We ran rev-vdW-DF2 on H at a subsurface interstitial site of the Si/Ti-terminated TiSi(210) surface (axes b < c < a, the most weakly bound atom of an adsorbed layer of 10.3 H atoms/nm² (10 per cell), with the others left on the surface, most stable site 2.15 to 4.3 Å deep) and found that its largest H-induced displacement of a host atom (all H atoms in the cell combined) is 0.28 Å and its E_strain of the host lattice (whole cell, due to all H atoms) is 0.69 eV.